formula, symmetry, case, method, remark, result
bare rutile SnO2(110), -, "ordered monolayer of the phosphonic acid C11H23O3P (R-PO(OH)2 → RPO3H* + H*, R = undec-10-enyl, H* on a surface anion), 3.11 molecules per nm², 2 per cell", rev-vdW-DF2, "not checked against measurements; sensitive to the slab's thickness; a proton has passed between the heads, so the equation gives their average form", "ΔE_rxn per molecule (vs uncoated surface + gas, negative if favourable) -4.06 eV; areal reaction energy ΔE/A (uncoated surface and gas as reference, ΔE < 0 favorable) -12.6 eV/nm²"
"(OH + H)/Ge(100)-(2×1) (one pair on each dimer, every OH on the same side of the row)", -, "etch step (*Ge)2(*GeH)Ge(OH) + HCl(g) → (*Ge)2GeCl(OH) + *GeH2 (HCl breaking the Ge-Ge dimer bond), at the Ge that starts bonded to O at 1.80, Ge at 2.44, Ge at 2.45 and Ge at 2.51 Å, whose 2.51 Å bond breaks, 1.28 nm² cell", transition-state theory on HSE06-D3(BJ)//r2SCAN+rVV10, r2SCAN+rVV10 missed its lab check on barriers; a higher saddle may lie on the way; a lower path may exist, log10(r/s⁻¹) for barrier crossing per vacant site from the gas at 1 Torr and 250 °C -6.9; log10(r/s⁻¹) for barrier crossing per vacant site from the gas at 1 Torr and 600 °C -2.9
w-aluminum nitride, -, "complex formed by a Sc-for-Al substitution and H in an interstitial position, charge 0, spin 1/2, about Cs symmetry, nucleus: H with 2 Al at 2.01 Å, 1 Sc at 2.03 Å and 3 N at 2.09 to 2.15 Å, part of the defect and with the most spin", DFT-HSE06, this charge is never the stable one, ¹H isotropic hyperfine coupling constant 1089 MHz; T(¹H) (A∥ = A_iso + 2T) 2.36 MHz; site spin magnetisation (Voronoi-cell integration) 0.526 electrons; atomic s spin population ρ_s (PAW sphere) 0.285 electrons; net p-electron spin within the atom's projector augmented-wave sphere 0.002 electrons
HCOO adsorbed on Mo(110) precovered with 1.1 PhMe per nm², -, 1.75 nm² cell, rev-vdW-DF2, -, "d(O_ads–Mo_surf), shortest 2.15 angstrom; d(C_ads–Mo_surf), shortest 2.24 angstrom; length of the O–C bond in the adsorbed state 1.38 angstrom; length of the C–H bond in the adsorbed state 1.10 angstrom"
zinc-blende ZnTe, -, "F-for-Te substitution, charge +1, F relaxed off the site, no free-carrier scattering, 1e20 defects/cm³", r2SCAN + T-matrix and Boltzmann transport, this method missed its lab check on dopants that give free carriers, mean rate of pure mass-difference scattering of phonons by defects at 0.5 THz 0.060 ns⁻¹; mean rate of pure mass-difference scattering of phonons by defects at 1 THz 1.1 ns⁻¹; mean rate of pure mass-difference scattering of phonons by defects at 1.5 THz 7.8 ns⁻¹; mean rate of pure mass-difference scattering of phonons by defects at 2 THz 29 ns⁻¹
α-alumina, "R3̄c, no. 167", "complex formed by a C-for-Al substitution and a missing O atom, net spin 0 μB at charge +3 and 1 μB at charge +2, in a metastable form at charge +3", DFT-r2SCAN, one charge is never the lowest (negative U), generalised configuration coordinate offset ΔQ between the +3 and +2 charge states 1.80 amu^½ Å; largest shift in atomic position between the relaxed +3 and +2 charge states 0.28 angstrom
gaseous Zr(GeH3)(NMe2)3, -, name: tris(dimethylamido)(germyl)zirconium, binary-encounter-Bethe (BEB) theory on Hartree-Fock orbitals with an ωB97M-V threshold, not checked against measurements, electron-impact total ionization cross section (TICS) at 10 eV 0.790 Å²; electron-impact total ionization cross section (TICS) at 12 eV 2.34 Å²; electron-impact total ionization cross section (TICS) at 15 eV 5.59 Å²; electron-impact total ionization cross section (TICS) at 20 eV 12.3 Å²; electron-impact total ionization cross section (TICS) at 30 eV 22.3 Å²; electron-impact total ionization cross section (TICS) at 50 eV 30.3 Å²
CuInP₂S₆-type monolayer of AgGaP₂Se₆, -, relaxed from a polar start, DFT-r2SCAN, the same calculation in r2SCAN+rVV10 missed its lab check; it has no polar well, signed offset of the mobile cation above the layer's midplane 0.002 angstrom
zinc-blende gallium antimonide, "F4̄3m, no. 216", "complex formed by H in an interstitial position and H in an interstitial position, charge 0, C1 but nearly Cs symmetry, local vibrational mode: the highest of 4, mainly a stretch of H-H", DFT-r2SCAN, -, harmonic isotopic wavenumber shift for H → D substitution at both H sites of the defect -1202.7 cm^-1; H/D wavenumber ratio in the harmonic approximation on deuteration of both of the defect's hydrogen atoms 1.414
gas-phase protolysis Pt(MeCp)(CH3)2(NH2) + NH3 → Pt(MeCp)(CH3)(NH2)2 + CH4, -, -, r2SCAN-D4//ωB97X-D3(BJ), the same calculation in ωB97M-V missed its lab check on transition metals' reaction enthalpies, molar reaction enthalpy Δ_rH at T = 298 K 21.7 kJ/mol
Co(Me-amd)2 adsorbed on Co/Si-terminated CoSi(100) precovered with 5.1 CH3 per nm², -, "1.56 nm² cell, Me-amd: N,N'-dimethylacetamidinate", r2SCAN+rVV10//rev-vdW-DF2, "the same calculation in rev-vdW-DF2 missed its lab check on clean surfaces; the energy of spin polarization is rev-vdW-DF2's; the slab's lower magnetic state isn't used; may be bound too weakly, as this method favours another spin", adsorbate binding energy (negative = attractive) -2.89 eV; change in adsorption energy relative to the clean surface (positive = weaker binding) 2.09 eV
alpha-quartz SiO2, P3221, "C on O's site next to interstitial Li, charge 0, spin 1/2, about C1 symmetry, nucleus: Si with 3 O at 1.61 to 1.62 Å and 1 C at 1.83 Å, 1.83 Å from the atom with the most spin", DFT-HSE06, the isotropic part lacks core polarization, weakest principal silicon-29 hyperfine coupling 42.6 MHz; middle principal silicon-29 HFC value by magnitude 45.8 MHz; ²⁹Si principal hyperfine coupling constant of largest magnitude 47.0 MHz